Computed values

HISS gives an O vacancy in amorphous InGaZnO4 of low density (4.75 g/cm³) (168-atom sample no. 3) (remark: a learned potential made the glass; not checked against measurements) a long-range migration enthalpy E_m from the ground-state site, q = +2 of 1.64 eV.